formula; space group; case; method; remark; ΔH_f [eV per atom]
Cs2HfI3Cl3; Fmm2; -; DFT-r2SCAN; -; -1.97
ScFeSb; P63mc; spins ferromagnetic; RPA@PBEsol; doubtful: it includes the strain energy of another functional's geometry; -0.50
NaAu3HfTe4; #215; -; DFT-r2SCAN; -; -0.52
LuPt5; #191; -; revTPSS; doubtful: it includes the strain energy of another functional's geometry; -0.59
CaAl2As2; R-3m; -; DFT-PBEsol; -; -0.66
Ag3CuSn2; #38; -; OFR2; doubtful: it includes the strain energy of another functional's geometry; 0.09
CsNa2NbSe4; #121; -; DFT-HSE06; -; -1.16
CoWP2; #194; -; DFT-PBEsol; -; -0.63